Calculated properties

Calculations on Cs2PdH2 (space group Pnnm) with HSE06 yield a calculated largest energy gap near the Fermi level of 2.563 eV and a calculated HOMO-LUMO energy gap ΔE_HL of 2.563 eV.
Calculations on a neutral vacancy on the Br sublattice in Cs2ZrCl4Br2 (space group C2/m) (supercell size: 36 atoms) with r2SCAN yield a total magnetic moment per cell of 1 Bohr magnetons and a max. atomic spin moment m_s of 0.515 Bohr magnetons.
With LDA, we obtain for Ta2NbAg6 (space group R-3m) (remark: doubtful: it includes the strain energy of another functional's geometry) a mixing energy relative to NbAg2 and TaAg2 in the P6/mmm structure of -0.166 meV/atom.
With r2SCAN, we obtain for MgCr5TeSe7 (space group R3m) a magnetization M of 1.14 μB/atom.
Calculations on Ba2CaBiO6 (space group R-3) with r2SCAN yield an a-axis lattice constant of 6.151 Å, a c-axis length of 14.79 Å, a ρ_calc of 6.371 g/cm^3, an average nearest-neighbor distance of 2.241 Å and a minimum nearest-neighbour distance of 2.090 Å.
Calculations on the (100) surface plane of YPd2Si2 (space group I4/mmm) (12.3 Å thin film) with r2SCAN yield a N(E) within ~0.2 eV of E_F of 0.589 states/eV per atom.
Calculations on the (100) surface of IrB (space group Cmcm) (10.1 Å film) with PBEsol yield a work function φ of 5.07 eV.
With PBEsol, we obtain for a neutral Br vacancy in Cs2InCrBr6 (space group Fm-3m) (30-atom cell, from the pure elements) (remark: not the ground state) a formation energy E_f of 1.96 eV.
With HISS+SOC, we obtain for TaRh2Ga (space group P4/mmm) a calculated band gap of 0.00 eV.
Calculations on an As atom occupying a Si lattice site (site 3 of 5) in W3Mo2Si10 (space group I4/mmm) (10% As-doped) with LDA (VWN) yield a N(E) within ~0.4 eV of E_F of 0.203 states/eV per atom.
With rVV10, we obtain for a 2D sheet of NbW2S3Te3 (space group Cm) (1 monolayer) a N(E) within ~0.2 eV of E_F of 0.469 states/eV per atom.
With LAK, we obtain for MoGe (space group P213) (remark: doubtful: it includes the strain energy of another functional's geometry) an E_form of -0.03 eV per atom.